Calculated properties

Formula  Space group  Case  Functional  Remark  Result
ScSi  Cmcm, No. 63  off-stoichiometric, +0.2 at.% Si  RPBE + dilute-defect thermodynamics  the same calculation in r2SCAN missed its lab check on diffusion in compounds  Q$_{eff}$ (E$_{f}$ + E$_{m}$) for diffusion via Sc vacancies, ∥ a, 300 °C 2.71 eV; apparent a-axis diffusion activation energy at 300 °C, Sc antisite–vacancy complex mechanism, formation plus migration 11.69 eV; effective activation energy for Sc interstitial-mediated diffusion along the a axis at 300 °C (formation + migration) 7.61 eV; effective activation energy for Si interstitial-mediated diffusion along the a axis at 300 °C (formation + migration) 3.14 eV
gas-phase ion-pair formation e⁻ + ZrCp(NH2)3 → ZrCp(NH2)2⁺ + NH2⁻ + e⁻  -  -  B2GP-PLYP-D3(BJ)//ωB97X-D3(BJ)  not checked against measurements  reaction threshold energy from thermochemistry at 0 K 8.97 eV
α-quartz SiO$_{2}$  P3$_{2}$21, No. 154  Ag interstitial defect, q = +2, S = 1/2, approximately C2 symmetry  r²SCAN on HSE06 geometries  -  total spin-up minus spin-down population of the Ag atoms 0.47 electrons; total spin-up minus spin-down population of the O atoms 0.54 electrons; total spin-up minus spin-down population of the Si atoms -0.01 electrons
the gas-phase reaction GeMe3(NEt2) → GeMe3 + NEt2  -  -  ωB97M-V//PBE0-D3(BJ)  not checked against measurements  bond dissociation enthalpy, ΔH_298 308.4 kJ/mol; Gibbs free energy change of the reaction at 298 K and 1 bar 252 kJ/mol; Gibbs free energy change of the reaction at 500 K and 1 bar 214 kJ/mol; Gibbs free energy change of the reaction at 700 K and 1 bar 176 kJ/mol
H-covered Si(001)-2×1, with its top two layers of Ge  -  reaction H* + H* → H2(g) (recombinative desorption) with one atom from each of two neighbouring top atoms that aren't dimerised (GeH-H and GeH-H), 2.36 nm² surface cell  r²SCAN+rVV10  -  TS distance between the two H atoms that become bonded 0.77 Å; transition-state interatomic distance of the Ge–H bond broken in the reaction, smaller of two values 2.25 Å; TS bond length of the longer of the two Ge–H bonds that are cleaved 2.69 Å; lower bound on the imaginary frequency of the transition state 355 cm⁻¹
dissociation of adsorbed AlH$_{2}$ into adsorbed AlH and H on the Al/Sc-terminated Al$_{3}$Sc(111) surface  -  -  rev-vdW-DF2  this method puts whole depositions too far uphill  reaction energy relative to isolated adsorbed species, without coadsorbate interactions -0.07 eV
polar Pca2₁ phase of Hf$_{0.5}$Zr$_{0.5}$O$_{2}$ with 6.25 cat.% Al and compensating vacancies on 1.56% of O sites  -  (111) film, equibiaxial strain 0%, one SQS realization, cell contents Hf$_{15}$Zr$_{15}$Al$_{2}$O$_{63}$  r²SCAN+rVV10  -  mean Born dynamical charge of Al 3.36 e; mean Born dynamical charge of Hf 5.20 e; mean Born dynamical charge of Zr 5.28 e; mean Born dynamical charge of O -2.60 e
aqueous conversion of [Cu(C3H4N2)(H2O)2]⁺ (distorted T-shaped, singlet, ligand bound by 1 ring N, protonated at ring N) to [Cu(C3H4N2)(H2O)]⁺ (linear, singlet, ligand bound by 1 ring N, protonated at ring N)  -  balanced by liquid water; ligand, in any protonation state: imidazole  ωB97M-V/SMD//B3LYP-D4 with no outer waters  not checked against measurements  standard Gibbs free energy change at 25 °C -4.0 kJ/mol
an isolated pair of neutral Sr and Cs atoms  -  lowest electronic state found, classical scattering by the repulsive part of the potential, by centre-of-mass energy  scalar-relativistic CCSD(T)  not checked against measurements  σ$_{MT}$(E = 100 eV) 6.26 Å²; σ$_{MT}$(E = 300 eV) 3.69 Å²; σ$_{MT}$(E = 1000 eV) 1.92 Å²
I2_ad → 2 I_ad step on the Si-terminated (112) slab of tetragonal MoSi$_{2}$  -  -  r²SCAN+rVV10//rev-vdW-DF2  not checked against measurements  reaction energy relative to isolated adsorbed species, without coadsorbate interactions -2.11 eV
Si(100)-(2×1), with one H on each dimer atom  -  reaction Si-H* + Hf(NEtMe)4 → Si-Hf(NEtMe)3* + HNEtMe (Hf(NEtMe)4 = tetrakis(ethylmethylamido)hafnium), 1.18 nm² cell  HSE06-D3(BJ)//r²SCAN+rVV10  r2SCAN+rVV10 missed its lab check on barriers; crowded by its periodic images  transition-state energy relative to the adsorbed state 0.54 eV; ΔE$_{TS}$ (vs. separated reactants) -0.42 eV
a-SiCN:H (39 at.% H, Si$_{36}$N$_{22}$C$_{28}$H$_{54}$)  -  reaction Si-C + HF → Si-F + H-C of one molecule with one Si-C bond, prior to cleavage of a single 1.92 Å Si–C bond chosen for a low-lying transition state, molecule next to it, target Si bearing 2 N and 2 C, departing C bearing 1 H and 3 Si at 93°, 102° and 146° to that bond  r²SCAN+rVV10  the glass is a bond-switching model  Si–C distance (attacked atom to leaving atom) 1.95 Å; internuclear distance r between the attacked silicon and the fluorine of the attacking molecule 3.17 Å; distance of the transferred hydrogen atom from the molecule's fluorine atom 0.96 Å; leaving C–transferred H separation 1.93 Å
Ir(CH3C(O)CC(CH3)O)(acac)2 adsorbed on Ir(111) precovered with 23.6 B per nm²  -  1.61 nm² cell, acac: acetylacetonate  rev-vdW-DF2  this method missed its lab check on clean surfaces; the surface itself rearranges; the layer rearranges into a higher form than its reference, and a lower one may exist; the search may have missed a lower arrangement of the layer  formation energy ΔE$_{f}$ with respect to solid iridium and gaseous CH$_{4}$, H$_{2}$O and H$_{2}$ 13.14 eV; adsorption energy difference from the bare surface (positive if weaker) -1.51 eV
Nb_W defect in a free-standing 2H-WS$_{2}$ monolayer  -  -  HSE06  a lower bound, as the guest's own compounds aren't counted; not checked against measurements  E$_{f}$ (q = 0, W-rich, μ_Nb = μ(bcc Nb)) -0.55 eV; E$_{f}$ (q = 0, S-rich, μ_Nb = μ(bcc Nb)) -3.29 eV
an extra Cu atom in amorphous ZnSnO3  -  mean over cells' lowest sites  HSE06 on r²SCAN geometries  not checked against measurements; a learned potential made the glass  double donor level (+2/+1) above E$_{v}$ 2.02 eV
amorphous phase of Si$_{2}$N$_{2}$O  -  reaction Si-N + HF → Si-F + H-N of one molecule with one Si-N bond, lowest obtained in a survey of bonds of the same type  r²SCAN on r²SCAN+rVV10 geometries  barely checked against measurements; a learned potential made the glass; probably about 0.2 eV too low, to judge by coupled cluster on molecules; the molecule may have easier ways to react; the attacked bond doesn't fully break  saddle-point energy (isolated molecule + pristine glass taken as zero) 0.14 eV
clean ($\bar{1}$11)-oriented monoclinic HfO$_{2}$ surface  -  C atom (bonded to 3 H and N; C-N 1.48 Å) of intact adsorbed SiMe3(NMe2), θ = 0.76 nm⁻²  PBEsol ΔSCF on r²SCAN+rVV10 geometries  not checked against measurements  C 1s core-level shift relative to C bonded to 3 H and one N in gas-phase SiMe3(NMe2) -0.19 eV
diffusion of interstitial Ru along the Σ3(111)[1$\bar{1}$0] symmetric tilt grain boundary of RuAl with the CsCl structure  -  -  PBEsol  not checked against measurements  energy of the defect at the boundary minus that of the same defect in bulk RuAl -4.44 eV
gaseous PdF2  -  name: palladium difluoride  binary-encounter-Bethe (BEB) theory on Hartree-Fock orbitals with an ωB97M-V threshold  not checked against measurements; Hartree-Fock's electronic state may differ from DFT's; a ground state's spin is unsure  total electron-impact ionization cross section Q$_{ion}$(12 eV) 0.00342 Å²; total electron-impact ionization cross section Q$_{ion}$(15 eV) 0.0939 Å²; total electron-impact ionization cross section Q$_{ion}$(20 eV) 0.942 Å²; total electron-impact ionization cross section Q$_{ion}$(30 eV) 2.86 Å²; total electron-impact ionization cross section Q$_{ion}$(50 eV) 4.86 Å²; total electron-impact ionization cross section Q$_{ion}$(70 eV) 5.69 Å²
the gas-phase dissociation Ge(SMe)4 → Ge(SMe)3 + SMe  -  -  B2GP-PLYP-D3(BJ)//ωB97X-D3(BJ)  not checked against measurements  energy required to break the bond at T = 0 K 3.14 eV
Ta(NtBu)(NEt2)3 adsorbed on bare Ru(0001)  -  0.63 intact molecules per nm²  r²SCAN+rVV10  this method missed its lab check  adsorption energy, defined as E(adsorbate/surface) − E(surface) − E(free adsorbate) -3.57 eV
intermediate formed when WF6 undergoes gas-phase ligand exchange with AlCl3 to yield WClF5 and AlCl2F  -  singlet, with both the old and the new bonds  ωB97M-V//ωB97X-D3(BJ)  not checked against measurements  enthalpy change from the free reactants at 298 K -25.7 kJ/mol
GeAsSe  Pnna  H on Se's site, with the pure elements as reservoirs  rev-vdW-DF2 with HSE06 band edges  not checked against measurements  midgap formation energy 1.88 eV; q minimizing the formation energy E$_{f}$(q) at E$_{F}$ = E$_{g}$/2 above the VBM 1 e
perovskite SrTiO$_{3}$ with 4 Sr replaced by Ba in a supercell of 8 formula units  -  one quasi-random cell, (001) film at -1% biaxial strain, space group P42mc, pseudocubic axes a ≤ b  PBEsol  the same calculation in r2SCAN+rVV10 missed its lab check; for one orientation of the dopants; the cell is polar, so this may be a frozen ferroelectric's response; r2SCAN+rVV10 missed a lab check of how strain shifts anatase's soft mode; omits the quantum motion that keeps real SrTiO3 non-polar  soft-mode frequency (E ∥ a) 70 cm⁻¹; soft TO mode frequency for E ∥ b 70 cm⁻¹; soft-mode frequency along the c axis 154 cm⁻¹; a-axis soft-mode contribution normalized to the a-axis ionic dielectric constant 0.95; ratio of the soft-mode dielectric strength to the ionic permittivity along b 0.95; relative contribution of the soft mode to the lattice dielectric constant along c 0.31
an isolated pair of neutral Sc and La atoms  -  lowest electronic state found, head-on collision, by centre-of-mass energy  scalar-relativistic Hartree-Fock  not checked against measurements  turning-point distance for a collision energy of 3000 eV 0.4294 Å
amorphous In-Ga-Zn oxide (In:Ga:Zn = 3:1:1)  -  Zn atom (bonded to 5 O at 1.94 to 2.32 Å), defect-free, quenched sample 3  r²SCAN with semicore states  such values missed their lab check; a learned potential made the glass  ⁶⁷Zn quadrupolar coupling constant C_Q -10.6 MHz
an isolated pair of neutral Os and Pt atoms  -  lowest electronic state found, classical scattering by the repulsive part of the potential, by centre-of-mass energy  scalar-relativistic Hartree-Fock  not checked against measurements  σ$_{MT}$(E = 100 eV) 5.40 Å²; σ$_{MT}$(E = 300 eV) 3.66 Å²; σ$_{MT}$(E = 1000 eV) 2.23 Å²; σ$_{MT}$(E = 3000 eV) 1.32 Å²
reaction Ti(N(CH3)2)(Cp)* → Ti(Cp)* + N(CH3)2* on N/Ti-terminated TiN(100)  -  -  harmonic transition-state theory on rev-vdW-DF2  this method missed its lab check on barriers; the saddle has no imaginary mode on a rigid slab  log10 of the forward rate constant in s⁻¹ at 200 °C -5.5; log10 of the forward rate constant in s⁻¹ at 300 °C -2.2; log10 of the forward rate constant in s⁻¹ at 400 °C 0.2; log10 of the reverse rate constant in s⁻¹ at 300 °C, per site at unit coverages 10.0
diffusion of the Si vacancy along the coincidence interface of tetragonal WSi2(110) with Ti-terminated TiN(111)  -  surface cell ratio 4:9, misorientation 0.2°, ε1 = 1.2% and ε2 = 0.4% in TiN  r2SCAN  this method missed its lab check; an idealized interface  E$_{m}$ along [$\bar{1}$11] 1.79 eV; E$_{m}$ (in-plane, ⊥ [$\bar{1}$11]) 1.79 eV; lowest activation energy for migration along the boundary minus that in the bulk 1.11 eV; migration barrier in the easiest direction minus the bulk's, plus the segregation energy -0.03 eV
H interstitial within a freestanding 2H-MoSe$_{2}$ monolayer  -  -  rev-vdW-DF2  -  stable defect charge q (E$_{F}$ = midgap) 1 e
polar orthorhombic (Pca21) Hf0.5Zr0.5O2 with Al on 3.12% of the cation sites, Sc on 3.12% of the cation sites and compensating vacancies on 1.56% of the O sites  -  stress-free, one quasi-random Hf15Zr15AlScO63 cell  LDA  not checked against measurements  a 5.189 Å; b 4.994 Å; c-axis length 5.021 Å
Ga$_{2}$O$_{3}$ (amorphous)  -  O atom (of those within 4 Å) whose 1s level changes most at an O vacancy holding one H (charge +1)  LAK ΔSCF on r²SCAN geometries  not checked against measurements; a learned potential made the glass; some sites include a lasting rearrangement of the glass  1σ width of the O 1s core-level shift (CLS) distribution for 12 sites 0.53 eV